zinc- and zirconium-codoped wurtzite GaN, with 4.17% and 4.17% of cation sites occupied, respectively, fully relaxed, one Ga44Zn2Zr2N48 SQS, uniform switching through the layered hexagonal (P6_3/mmc) structure; r²SCAN (remark: not checked against measurements); polarization reversal barrier 432.9 meV per formula unit; end-point energy difference of the switching path (final minus initial) at fixed dopant arrangement 1.1 meV per formula unit; c-axis spontaneous polarization, half the polarization change on switching 130.8 μC/cm²
cubic indium arsenide (space group F-43m), slip by 1/2[1-10] on the (111) plane, on the shuffle plane, electron density n_e = 10×10²⁰ /cm³ (free carriers); LDA on r2SCAN geometries (remark: not checked against measurements); unstable stacking energy, atoms relaxed laterally as well as along the fault normal 472 mJ/m²
amorphous In-Ga-Zn-O (In:Ga:Zn = 1:1:2), Ga atom (bonded to 6 O; 3.80 Å from the defect) at interstitial H (charge +1; as a hydroxyl; nearest metals Zn at 2.2 Å, Zn at 2.5 Å, In at 2.6 Å, In at 2.8 Å and In at 2.8 Å); r²SCAN (remark: such values missed their lab check; a learned potential made the glass); NQCC C_Q for Ga-71 -12.0 MHz; asymmetry η_Q of the quadrupole coupling tensor 0.87
single Al atom on freestanding 1H-NbS2 monolayer with an S divacancy formed by removing the top and bottom S atoms of one column, adsorption site, 46-atom periodic sheet; rev-vdW-DF2; Φ (atom side) 5.74 eV